{"formula": "Y2Cu4ZnGe3", "sg": "#115", "xc": "r²SCAN", "volume-normalised absorption cross-section of a small spherical particle in water over 400–700 nm [μm²/μm³]": 18, "volume-normalised absorption cross-section of a small spherical particle in water over 700–1350 nm [μm²/μm³]": 7.3}
{"formula": "MgRh", "sg": "#12", "xc": "r²SCAN", "N_4d(EF) of Rh in states/(eV·Rh atom)": 0.42}
{"formula": "Cs3CaNp2O9", "sg": "#156", "xc": "r²SCAN+U", "Cs 5p PDOS per atom integrated over occupied states": 5.9, "occupied Cs 5p band center relative to the valence band maximum [eV]": -6.06, "Np 6d PDOS per atom integrated over occupied states": 1.7, "occupied Np 6d band center relative to the valence band maximum [eV]": -3.02, "Np 5f PDOS per atom integrated over occupied states": 3.5, "occupied Np 5f band center relative to the valence band maximum [eV]": -1.68}
{"formula": "La3ZnAl3", "sg": "#12", "xc": "r²SCAN", "net spin moment [μB/atom]": 0.06}